- InAl5N6 (P31m), on the lattice of GaAl5N6: GGA-PBEsol theoretical lowest direct bandgap 3.342 eV
- Gd2Co5IrPt4 (Immm): GGA-PBEsol ΔH_mix relative to GdIr3Pt2 (P6/mmm) and GdCo3Pt2 (P6/mmm) 0.713 meV atom⁻¹, Poisson's ratio (Hill) 0.325, aggregate compressional wave velocity VP 4.361 km/s, vt (polycrystal) 2.220 km/s, Debye temperature from elastic constants 296.6 K
- Cd4ZnSTe4 (R3m), -1% biaxial strain in the (11-20) plane: Stillinger-Weber (force field) lowest zone-center optical phonon frequency (negative if imaginary) 31.73 cm^-1
- MnPdNi4 (F-43m): MACE-MPA-0 (machine-learned potential) (remark: without LO-TO splitting) ω_max(Γ) 354 cm^-1
- Bi2Te3-type indium sesquitelluride (R-3m), +1.2% uniaxial strain along [0001]: r2SCAN+D3(BJ) lowest zone-center optical phonon frequency (negative if imaginary) -46.04 cm^-1
- ordered In0.8Ga0.2Sb (R3m): r²SCAN formation energy per atom -0.23 eV per atom
- Ca2In4SiGe3 (Cm): GGA-PBEsol formation energy per atom -0.26 eV per atom
- NbWTiC3 (Amm2): PET-MAD-S 1.6 (machine-learned potential) (remark: without LO-TO splitting) ω_max(Γ) 637 cm^-1
- AuZn3 (Pm-3m), on the lattice of AuNi3: r²SCAN average DOS within approximately ±0.2 eV of the Fermi level 0.177 states/eV per atom, Fermi velocity averaged over the Fermi surface 15.25 10⁵ m/s
- BaCaSr2Au8 (C2/m): r²SCAN cell volume per atom 25.4 A^3/atom
- Zr2TiCu (P4/mmm), +3% biaxial strain in the (100) plane: SevenNet-0 (machine-learned potential) cell volume per atom 19.5 A^3/atom
- In3B2P2As3 (R3m): r²SCAN lowest zone-center optical phonon frequency (negative if imaginary) 35.14 cm^-1